According to LAK ΔSCF on r²SCAN geometries, a hydroxyl's O at interstitial H (charge -1; with two electrons trapped on metals) in amorphous InGaZnO₄ cooled from the melt at 3 K/ps (remark: a learned potential made the glass; without the cell's charged background, about 0.2 eV higher per unit of positive charge; some sites may ionize in a larger cell; some sites aren't minima in HSE06; most sites include a lasting rearrangement of the glass; most sites are probably less stable than at charge +1) has an O 1s ⟨ΔEb⟩ over 28 sites (zero at the mean O binding energy of the film without defects) of 1.15 eV, a minimum ΔEB(O 1s) over 28 sites, referenced to the mean for O in the defect-free film of 0.09 eV, a shift in O 1s core-electron binding energy (ΔCEBE) from the O average of the film without defects, maximum of 28 sites of 2.28 eV, a ΔEB(O 1s) averaged over the 3 sites with a first coordination shell of 1 Ga and 1 Zn, measured from the mean O value in the film without defects of 1.31 eV, a ΔEB(O 1s) averaged over the 3 sites with a first coordination shell of 2 In and 1 Zn, measured from the mean O value in the film without defects of 1.47 eV and a ΔEB(O 1s) averaged over the 4 sites with a first coordination shell of 1 In and 1 Ga, measured from the mean O value in the film without defects of 1.04 eV.